Simulation summary

Cd₄Te₃Se in I-42m, (110) face | r2SCAN+rVV10 | surface formation energy 0.39 J m⁻²
Ni6O7 in P-1 | r2SCAN | computed direct gap Eg^dir 0.31 eV
YHf5N4 in C2/m, (11-2) surface | r2SCAN | surface formation energy 1.63 J m⁻²
Mn₁₆PdCr₇O₃₂ in P-1 | HSE06 (remark: the magnetic order is undecided) | total magnetic moment per atom 0.07 μB/atom
K₃Mg₂F₇ in I4/mmm | r2SCAN+U, scaled to measurement | Mn²⁺ emission energy (r2SCAN+U) 2.01 eV
Ba4SrZr5O15 in R-3m | r2SCAN | B0 164 GPa
AlGeTe₃ in P-31m | HSE06+D3 | computed E_gap 1.35 eV
Mg₃(BO₃)₂ in Pnnm, neutral O vacancy defect | r2SCAN | change in net spin moment caused by a single vacancy 0.00 μ_B
Ni21B6Sb2 in Fm-3m | r2SCAN | B0 234 GPa
Ba₈Sr₇Bi₈In₈TiO₄₈ in P1 | B3LYP | computed E_gap 1.16 eV
Ni₂Si₃ in P6₃/mmc, (20-25) face, spin-unpolarized | r2SCAN | work function φ 4.57 eV
β-Gd₂Mo₃O₁₂ in P-42₁m | r2SCAN, with HSE06's ε∞ | ω_max(Γ) with LO–TO splitting 1003 1/cm
LiAgAl₂Se₄ in I-4 | DD-r2SCANH with spin-orbit coupling | computed E_gap 3.76 eV
ZrTi₂O in Cc | r2SCAN | E_f -1.47 eV per atom
Ca₅Ge₃ in I4/mcm, (001) face | r2SCAN | surface formation energy 0.89 J m⁻²
MgNbN2 in I41/amd | r2SCAN | B0 249 GPa